First-principles data

Formula; System; Method; Remark; Result
CH3N(CH)CH3* + O* -> CH3N(C)CH3* + OH* on Ru (0001); -; optB88-vdW//rev-vdW-DF2; not checked against measurements; reaction energy at infinite separation of the adsorbed species 0.12 eV
vitreous SiO2; reaction Si-O + H2S → Si-SH + H-O of one molecule with one Si-O bond, local geometry of one site selected for a low transition state: Si–O 1.63 Å, Si–O–Si 117°, 4 O nearest neighbours at the attacked Si, 2 Si at the leaving O; r2SCAN+rVV10; "this method missed its lab check on reaction energies; a learned potential made the glass"; E(product) − E(empty glass) − E(free molecule) 0.58 eV
MoO(OH)Cl2* + H* -> MoOCl2* + H2O* on Mo (321); -; optB88-vdW//rev-vdW-DF2; this method puts whole depositions too far uphill; reaction energy at infinite separation of the adsorbed species 1.32 eV